Computed values

| compound | space group | theory | shear modulus [GPa] | Young's modulus [GPa] | Poisson coefficient | crystal density [g/cm³] | incompressibility K [GPa] | universal anisotropy factor AU | measured |
|---|---|---|---|---|---|---|---|---|---|
| Y2Se3 | C2/m | r²SCAN+rVV10 | 30.8 | 75.6 | 0.23 | 4.84 | 46.2 | 0.27 | Y2Se3 (Fddd): density 5.13 g/cm³ |
| F₇PSn | P1 | r²SCAN+rVV10 | 15.5 | 38.8 | 0.25 | 4.23 | 23.3 | 1.3 | - |
| Nb₅Ru | Cmmm | r2SCAN | 74.1 | 198 | 0.34 | 9.15 | 202 | 0.43 | - |
| Ba6OSe3S2 | C2/m | r²SCAN+rVV10 | 23.9 | 60.9 | 0.27 | 4.90 | 44.8 | 0.57 | - |
| ErMg2 | P63/mmc | r2SCAN | 26.5 | 66.8 | 0.26 | 4.72 | 46.3 | 0.12 | - |
| N₄ZnZr₆ | Cmcm | r2SCAN | 110 | 277 | 0.26 | 7.07 | 194 | 0.13 | - |
| Bi₂Ho₆Mn | P-62m | r²SCAN+rVV10 | 36.0 | 90.1 | 0.25 | 9.74 | 59.2 | 0.35 | - |
| tetragonal CoH₅Mg₂ | - | r2SCAN | 60.3 | 143 | 0.19 | 2.93 | 76.5 | 0.03 | density 2.882 g/cm³ |
| HfTaSi | I4/mmm | r2SCAN | 74.1 | 195 | 0.31 | 12.1 | 173 | 5.3 | - |
| In₆O₁₂Sb | R-3 | r2SCAN | 46.1 | 127 | 0.38 | 7.13 | 172 | 0.29 | - |
| AsBa₂GeN | P2₁/m | r²SCAN+rVV10 | 23.0 | 59.0 | 0.29 | 5.48 | 44.8 | 0.69 | - |
| Sr5Ir3O12 | P-62m | r2SCAN | 61.8 | 159 | 0.29 | 7.24 | 123 | 0.36 | - |